DFT results

Sr₆Bi₃IBr₂ [C2/m, No. 12] was studied in HISS, where its computed band gap equals 1.46 eV.